First-principles data

When GaAgNiLa (R3m) is calculated with SevenNet-0 (machine-learned potential), the elastic constant C44 is 21.80 GPa, the Poisson's ratio (Hill average) is 0.374, the longitudinal speed of sound in a polycrystal is 3.594 km/s, the transverse speed of sound in a polycrystal is 1.612 km/s and the elastic Debye temperature is 197.6 K.